Computed values

1. tetragonal RbKMgH4 [I4mm], neutral potassium on the rubidium site, 63-atom supercell, elemental reference states: PBEsol+D3 (remark: doubtful: it includes the strain energy of another functional's geometry) formation enthalpy 0.0 eV